Computed values

Q: What does HSE06 hybrid DFT give for Sc₂InAlGa₂N₆ (Pm)?
A: The E_f is -0.81 eV per atom.

Q: What does DFT (PBEsol) give for InAl3Sb3As (R3m)?
A: The volume per atom is 28.8 Å³/atom.

Task: estimate the HSE06 hybrid DFT result for LaCo₂NiCu₂ (Cccm).
Answer: net magnetization 0.63 Bohr magnetons per atom

Task: estimate the r²SCAN+SOC result for KAlSeTe (I2₁2₁2₁) (under uniaxial strain of +2.4% in the [010] direction).
Answer: E_strained − E_unstrained 2.274 meV per atom and uniaxial stress σ (positive in tension) 0.930 GPa

Task: estimate the DFT (PBEsol) result for KSrP (F-43m).
Answer: electron effective mass m* 0.23 m_0

Task: estimate the DFT (PBEsol) result for Ti₂AlC (R3m).
Answer: mean density of states in a window of roughly ±0.2 eV centred on E_F 0.349 states/eV per atom, mean carrier speed at the Fermi energy 4.069 10⁵ m/s, direction-averaged Drude plasma frequency 3.545 eV, free-carrier plasma energy in the ab plane 4.205 eV, Drude ħω_p (c-axis component) 1.526 eV and orientationally averaged ρλ figure of merit 18.31 10⁻¹⁶ Ω m²

Task: estimate the DFT (PBEsol) result for RuNi₂Cu (P-6m2) ((11-20) biaxial strain, ε = +0.5%).
Answer: theoretical E_gap 0.00 eV

Q: What does BLYP+D3(BJ) give for Ga₄BP₅ (I-4m2)?
A: The theoretical minimum direct band gap is 0.810 eV.

Q: What does rev-vdW-DF2 give for Pt₂CuAl (P4/mmm)?
A: The volume per atom is 13.9 Å³/atom.

Q: What does PET-MAD-S 1.6 (machine-learned potential) give for Ta3W2Mo (P3m1)?
A: The E_f is -0.07 eV per atom.

Q: What does DFT (PBEsol) give for BaRh₂O₆ (P-31m)?
A: The elastic constant C33 is 92.70 GPa, the elastic constant C44 is 30.03 GPa, the ν_H is 0.339, the longitudinal wave speed c_L in a polycrystal is 4.950 km s⁻¹, the polycrystalline shear wave velocity is 2.442 km s⁻¹ and the θ_D from elastic constants is 335.3 K.

Task: estimate the r2SCAN meta-GGA result for Ni₂Al₃ (I4/mmm).
Answer: mass density 5.283 g/cc, avg. NN distance r_NN 2.455 Å, lattice parameter a 2.956 Å, unit-cell parameter c 14.27 Å and ⟨d⟩ from the Ni site to its 8 NNs 2.490 Å
Experimentally, Ni2Al3 (hexagonal, P-3m1) has a density of 4.76 g/cm³.